DFT-r2SCAN run on Cu3Ta2O8 (space group P-1), neutral oxygen vacancy finished: change in net magnetic moment per vacancy = 2 μB
G0W0@r²SCAN run on BaTiN2 (space group P4/nmm) finished: computed QP gap at the G0W0 level = 1.85 eV
r²SCAN+rVV10 run on Cu6PtTe6 (space group P-31m) finished: mean atomic volume = 21.6 Å3/atom
DFT-HSE06 run on GeSiO4 (space group C2/c) finished: mean atomic volume = 12.4 Å3/atom
DFT-r2SCAN run on TiMnSb (space group F-43m) finished: formation energy per atom = -0.28 eV/atom
HSEsol run on chalcopyrite ZnGeSb2 (space group I-42d) finished: net magnetization = 0.00 μB/atom
r²SCAN+rVV10 run on Rb3Zr2I7 (space group P2/m) finished: mean atomic volume = 40.0 Å3/atom
DFT-r2SCAN run on CuCo5Se8 (space group F-43m) finished: net magnetization = 0.14 μB/atom
DFT-HSE06 run on Zn3MoO6 (space group P-42_1m) finished: computed E_g (direct) = 3.27 eV, computed band gap in the presence of spin-orbit coupling = 3.19 eV
DFT-r2SCAN run on Hf5BN3 (space group P3m1) finished: mean atomic volume = 13.4 Å3/atom
DFT-r2SCAN run on RbCuTe (space group Cmcm) finished: net magnetization = 0.00 μB/atom
DFT-r2SCAN run on Ni2Al2Si(10-10) surface (space group P-3m1), no spin finished: specific surface energy = 1.74 J m-2
DFT-r2SCAN run on Ag13Ta12N11(0001) surface (space group P-6m2) finished: specific surface energy = 0.91 J m-2
DFT-HSE06 run on AcAlN2 (space group P2_1/c) finished: computed E_g (direct) = 3.55 eV, computed band gap in the presence of spin-orbit coupling = 3.52 eV
DFT-HSE06 run on Y6PtCl10 (space group P-1) finished: computed bandgap = 1.11 eV
r²SCAN+rVV10 run on Cu4SeS3 (space group P4mm) finished: net magnetization = 0.00 μB/atom